| Formula | System | Theory | Remark | Result |
|---|---|---|---|---|
| V at the (11-22)[1-100] symmetric tilt grain boundary in hcp Ru | substituting on the most compressed Ru site, one solute atom per 0.95 nm² | DFT-r2SCAN | this method missed its lab check | segregation energy from a substitutional site in bulk Ru (negative if bound) -0.07 eV |
| the product complex of the gas-phase ligand exchange Cu(acac)2 + SiH2I2 → Cu(acac)I + SiH2IOC(CH3)(CHC(CH3)(O)) | doublet; acac: acetylacetonate | PW6B95-D3(BJ)//ωB97X-D3(BJ) | not checked against measurements | enthalpy at 298 K relative to the separated reactants -81.0 kJ/mol |